First-principles data

- gas-phase dissociative electron attachment e⁻ + BCl(NMe3) → B(NMe3) + Cl⁻: r²SCAN-D4//ωB97X-D3(BJ) (remark: not checked against measurements) minimum energy thermochemically required for the reaction at 0 K 1.20 eV
- elementary step cyclo[C(CHCH3)CHCH(O)CHCHCH]* → cyclo[C(CHCH2)CHCH(O)CHCHCH]* + H* on the Mo(111) surface: RPBE//rev-vdW-DF2 (remark: not checked against measurements) reaction energy E_rxn, non-interacting separate adsorbates -0.23 eV
- monoclinic HfO2 (space group P21/c), Al on Hf's site, charge -1, no free-carrier scattering, averaged over directions: PBEsol (partly with r²SCAN force constants) + T-matrix and Boltzmann transport (remark: the same calculation in r2SCAN missed its lab check on dopants that give free carriers; the defect's scattering is probably a little low; the host's anharmonic force constants fit less well than usual) lattice thermal conductivity at room temperature for a defect concentration of 1 × 10¹⁷ cm⁻³ 13.1 W m-1 K-1, phonon thermal conductivity at room temperature and a defect density of 1 × 10¹⁸ cm⁻³ 13.1 W m-1 K-1, phonon contribution to the thermal conductivity at room temperature with 1 × 10¹⁹ defects per cm³ 12.9 W m-1 K-1, κ_latt(300 K) at a defect concentration of 1×10²⁰ cm⁻³ 11.2 W m-1 K-1, κph (T = 300 K, n_def = 1 × 10²¹ cm⁻³) 6.38 W m-1 K-1
- solid phase of TiBr4, molecular crystal, space group Pa-3, 8 formula units per primitive cell: rev-vdW-DF2 mean bond length ⟨d(Ti–Br)⟩ 2.332 Å, nearest Br–Br distance between neighbouring molecules 3.92 Å
- bare CoSi2(111), ending in a Si-Co-Si trilayer, Cl atom (bonded to Si and Co of the surface) of reacted Si2Cl6 (split into Cl5Si2 (on Co) and Cl (on Co and Si)), coverage 0.91 per nm²: PBEsol ΔSCF on r²SCAN+rVV10 geometries (remark: not checked against measurements; other products may be lower) Cl 2p3/2 BE shift (after adding the work function of the surface without adsorbates, reference: Cl attached to Si in Si2Cl6 vapor) -2.39 eV
- a-Si3N4 with 4.3 NH2/nm² and 4.3 NH/nm², reaction N-H* + Ti(NMe2)4 → N-Ti(NMe2)3* + HNMe2 (Ti(NMe2)4 = tetrakis(dimethylamido)titanium) at a full inhibitor layer of acetic acid (bound by AcOH + NH2* → C2H3O2* + NH3; 4.3 per nm²), 10 Pa gas pressure, 1.16 nm² cell: transition-state theory on rev-vdW-DF2//r²SCAN+rVV10 (remark: not checked against measurements; its edge-sharing tetrahedra may be unusually reactive; one patch of a glass that a learned potential made; the slab has a lower form; with estimated vibrations) activation energy of the reaction from the adsorbed state, from the local Arrhenius slope at 250 °C 1.48 eV, log k (base 10, k in s⁻¹) for the surface reaction from the adsorbed state at 250 °C -4.1, log10 of the reaction probability at 250 °C -18.0
- Cu2O(100) slab with 5.6 bridge-bonded OH per nm² (native Cu oxide model), reaction O-H* + MoF6 → O-MoF5* + HF, 10 Pa gas pressure, 1.43 nm² cell: transition-state theory on r²SCAN+rVV10 (remark: this method missed its lab check on sticking probabilities; a spin crossing wasn't calculated; a structure isn't fully relaxed; an electron probably moves on adsorption; the adsorbed molecule is an ion) activation energy of the reaction from the adsorbed state, from the local Arrhenius slope at 250 °C 0.72 eV, log10(A / s⁻¹) for the reaction from the adsorbed state at 250 °C 11.6, log k (base 10, k in s⁻¹) for the surface reaction from the adsorbed state at 250 °C 4.7
- As_Rh in RhAl(110) (Al/Rh-terminated, site depth 0.2 Å), As does not stay on-site when relaxed: rev-vdW-DF2 h_As above the clean-surface top atomic plane 1.26 Å, shift of As from its lattice site 1.67 Å, nearest-neighbor As–Rh distance 2.52 Å, nearest-neighbor As–Al distance 2.59 Å, Bader effective charge of As -0.80 e, greatest distance moved by a host atom 0.10 Å